DFT results

Compound	Case	Method	Remark	Shortest bond length O-Ta [Å]	Longest bond length O-Ta [Å]	Bond length O-Hf (to the adsorbate) [Å]
OH-terminated amorphous Ta₂O₅ (4.7 OH nm⁻²)	surface O atom (bonded to 2 Ta, and to Hf of the adsorbate; 1.9 Å below the adsorbate-free surface's top heavy atom) beside reacted Hf(NMe2)4 (turned into C8H26HfN4 (with H2 from the slab, on O)), coverage 0.79 per nm²	r2SCAN+rVV10	one small patch, and a learned potential made the glass; the surface is metastable, as it has a lower form; other products may be lower	2.00	2.17	2.08